DFT results

At the r2SCAN+rVV10 level, Hg<sub>2</sub>Se<sub>2</sub>Br [P-1] shows a volume of 27.9 Å³/atom.